Simulation summary

Crystal  System  Method  Remark  Result
an N dangling bond (backed by three Ga) with S in place of the N near the interface of SiO2 on the polar faces of GaN  1.0 Å into the GaN from interface 2, the N face, (000-1), of GaN against SiO2  TASK  one site in one model; shallow levels aren't counted  stable charge across the gap of GaN 0.00 e
neutral Fe atom interacting with a neutral Pt atom in vacuum  lowest-energy electronic state found  scalar-relativistic r2SCAN  -  highest occupied orbital energy (0.7 Å apart) -4.67 eV; highest occupied orbital energy (0.8 Å apart) -4.51 eV; highest occupied orbital energy (0.9 Å apart) -4.45 eV; highest occupied orbital energy (1 Å apart) -4.34 eV; highest occupied orbital energy (1.1 Å apart) -4.15 eV; highest occupied orbital energy (1.2 Å apart) -4.05 eV
gaseous TiF4(CO)⁺  doublet, in loosely held pieces, cation of: carbonyltetrafluorotitanium  ωB97X-D3(BJ)  DFT may falsely share the charge between the ion's pieces  shortest Ti-F distance 1.703 Å; Ti-C distance 3.386 Å
Sb adatom defect in free-standing monolayer InSe  -  dielectric-dependent range-separated hybrid r2SCAN  such values missed their lab check  transition level above valence band (+1/0) 1.70 eV; transition level below conduction band (+1/0) 1.48 eV; transition level relative to the vacuum level (+1/0) -5.25 eV